Computed values

Ta$_6$NiRh$_5$ in Immm, no. 71 by r2SCAN => permittivity at 633 nm (ε1) 1.9, permittivity at 633 nm (ε2) 27